compound; case; theory; remark; result
amorphous Ga-Zn-O with Ga:Zn = 2:1; "Ga atom (neighbours O at 1.78, 1.85 and 1.86 Å; H at 1.57 Å; nearest metal Zn at 2.83 Å; 1.57 Å from the defect) at an O vacancy holding two H (charge 0; as two H on metals; the missing O was bonded to 2 Ga and 1 Zn; nearest metals Ga at 1.7 Å, Zn at 1.8 Å, Ga at 2.1 Å, Ga at 3.0 Å and Ga at 3.3 Å)"; LAK on r²SCAN geometries; "such values missed their lab check; a learned potential made the glass"; "⁷¹Ga quadrupole coupling C_Q (eQV_zz/h) 15.2 MHz; asymmetry ηQ of the quadrupole coupling tensor 0.77"
amorphous Ga-Zn-O with Ga:Zn = 5:1; Ga atom (bonded to 4 O at 1.82 to 1.92 Å), sample 4, generated by quenching, no defect introduced; DFT-r2SCAN; "such values missed their lab check; a learned potential made the glass"; "⁷¹Ga quadrupole coupling C_Q (eQV_zz/h) 17.8 MHz; asymmetry ηQ of the quadrupole coupling tensor 0.72"
am-Ga2O3; "Ga atom (with a share of the trapped electrons; neighbours O at 1.80, 1.83, 1.85 and 1.88 Å; nearest metal Ga at 2.90 Å; 2.29 Å from the defect) at an O vacancy (charge 0; the missing O was bonded to 4 Ga; nearest metals Ga at 2.0 Å, Ga at 2.1 Å, Ga at 2.3 Å, Ga at 2.3 Å and Ga at 3.1 Å)"; HSE06 on r²SCAN geometries; "such values missed their lab check; a learned potential made the glass"; "⁷¹Ga quadrupole coupling C_Q (eQV_zz/h) 14.8 MHz; asymmetry ηQ of the quadrupole coupling tensor 0.77"
amorphous In-Ga-O with In:Ga = 1:5; "Ga atom (bonded to 4 O; 3.81 Å from the defect) at interstitial H (charge -1; as a hydroxyl; nearest metals Ga at 2.5 Å, In at 2.7 Å, Ga at 2.7 Å, Ga at 2.9 Å and Ga at 2.9 Å)"; DFT-r2SCAN; "such values missed their lab check; a learned potential made the glass; metals trap two of the electrons, and in HSE06 such forms are almost never as stable as charge +1"; "⁷¹Ga quadrupole coupling C_Q (eQV_zz/h) 13.4 MHz; asymmetry ηQ of the quadrupole coupling tensor 0.38"
amorphous Ga-Zn oxide (Ga:Zn = 1:1); "Ga atom (bonded to 4 O; 2.64 Å from the defect) at interstitial H (charge +1; as a hydroxyl; nearest metals Zn at 2.2 Å, Ga at 2.3 Å, Zn at 2.4 Å, Zn at 2.6 Å and Ga at 2.6 Å)"; HSE06 on r²SCAN geometries; "such values missed their lab check; a learned potential made the glass; the sign means little, as η is near 1"; ⁷¹Ga quadrupole coupling C_Q (eQV_zz/h) 13.7 MHz
amorphous In-Ga-Zn oxide (In:Ga:Zn = 1:4:1); "Ga atom (bonded to 4 O; 3.29 Å from the defect) at an O vacancy (charge 0; the missing O was bonded to 3 Ga; nearest metals Ga at 1.5 Å, Ga at 1.7 Å, Ga at 2.5 Å, Ga at 3.3 Å and Ga at 3.5 Å)"; LAK on r²SCAN geometries; "such values missed their lab check; a learned potential made the glass"; ⁷¹Ga quadrupole coupling C_Q (eQV_zz/h) 24.0 MHz
amorphous In-Ga-O with In:Ga = 1:2; "Ga atom (bonded to 4 O; 1.73 Å from the defect) at an O vacancy (charge +2; the missing O was bonded to 1 In and 2 Ga; nearest metals Ga at 1.7 Å, Ga at 2.0 Å, In at 2.5 Å, Ga at 3.0 Å and Ga at 3.0 Å)"; HSE06 on r²SCAN geometries; "such values missed their lab check; a learned potential made the glass"; ⁷¹Ga quadrupole coupling C_Q (eQV_zz/h) 13.3 MHz